First-principles data

Q: What does r2SCAN+rVV10 give for tetragonal (P42/nmc) Hf$_{0.5}$Zr$_{0.5}$O$_{2}$ co-doped with 12.5 at.% Lu and 12.5 at.% Nb (cation basis) (cell and ions relaxed to zero stress, single Hf$_{12}$Zr$_{12}$Lu$_{4}$Nb$_{4}$O$_{64}$ SQS cell)?
A: The mean Bader charge on Lu atoms is 2.24 e, the mean Bader charge on Hf atoms is 2.74 e, the mean Bader charge on Zr atoms is 2.70 e, the mean Bader charge on Nb atoms is 2.84 e and the mean Bader charge on O atoms is -1.34 e.

Q: What does HSE06 hybrid DFT give for Ni on Si's site in zinc-blende GeSi (F-43m) (with the pure elements as reservoirs) (remark: a hybrid suits this metal reservoir poorly; not checked against measurements)?
A: The defect formation energy E^f for a mid-gap Fermi level is 1.67 eV, the defect charge state q (E$_{F}$ at midgap) is -1 e, the E$_{form}$ at the VBM (q = 0) is 1.82 eV, the E$_{form}$ at the VBM (q = -1) is 2.21 eV and the E$_{form}$ at the VBM (q = -2) is 3.15 eV.

Q: What does B2GP-PLYP-D3(BJ)//ωB97X-D3(BJ) give for gaseous TaFCl2 (name: dichlorofluorotantalum) (remark: not checked against measurements; a ground state's spin is unsure)?
A: The vertical IE is 7.80 eV, the adiabatic ionization energy is 7.69 eV, the E(neutral) − E(anion) with both at the neutral equilibrium geometry is 1.04 eV and the EA (adiabatic) is 1.20 eV.

Q: What does HSE06 ΔSCF give for a Zn atom (bonded to 4 O at 1.92 to 2.09 Å; 2.3 Å from the defect's centre; 1.9 Å into the amorphous In3GaZn2O8 from the interface) at an O vacancy with added 2 H (charge +3; spin moment 1 μB; 1.9 Å into the amorphous In3GaZn2O8 from the interface) in a stack of a-Al$_{2}$O$_{3}$/a-In$_{3}$GaZn$_{2}$O$_{8}$ stack (remark: atoms' shifts narrowly missed their lab check; one small model of the interface; the mean of any spin-split line; includes a wider rearrangement of the stack; the passivant doesn't stay bonded at the defect)?
A: The Zn 2p CLS vs. the same atom with the defect absent is 1.00 eV.